First-principles data

tetragonal Ag2CuGa2 [No. 107] by DFT-HSE06 -> cell volume per atom 16 Å³ per atom
trigonal Ag7Sn2 [No. 164] by MS0 (remark: doubtful: it includes the strain energy of another functional's geometry) -> formation energy 0.0 eV/atom